DFT results

We ran HSE06 hybrid DFT on AlGa2N2P [P3m1] (remark: doubtful: it includes the strain energy of another functional's geometry) and found that its E_form is -0.6 eV/atom. When Pt5PdGe3 [Amm2] is calculated with PET-OMat-S (machine-learned potential), the E_form is -0.4 eV/atom. We ran AM05 on Pt4Ag2Se3S3 [P3m1] (remark: doubtful: it includes the strain energy of another functional's geometry) and found that its E_form is -0.3 eV/atom. When Hg2Mg2S3Te [Cm] is calculated with DFT (PBEsol), the E_form is -0.7 eV/atom. We ran WC on Ti3Co5Al2 [P4/mmm] (remark: doubtful: it includes the strain energy of another functional's geometry) and found that its E_form is -0.5 eV/atom. When Co2Rh3Pt2 [C2/m] is calculated with DFT (PBEsol), the E_form is 0.0 eV/atom. When MoAs (molybdenum monoarsenide) [Cmcm] is calculated with r2SCAN+SOC, the E_form is -0.2 eV/atom. We ran r2SCAN-L on Pt6CdAl [P4/mmm] and found that its E_form is -0.4 eV/atom.